Calculated properties

| Formula | Space group | Case | Theory | Remark | Acceptor ionization energy (0/−1) [eV] | Charge-state transition level (0/−1) under the CBM [eV] |
|---|---|---|---|---|---|---|
| monoclinic HfO2 | P21/c | Ni on Hf's site, net spin 2 μB at charge 0 and 1 μB at charge -1 | r2SCAN | the spin is unsure; this method missed its lab check | 0.31 | 4.27 |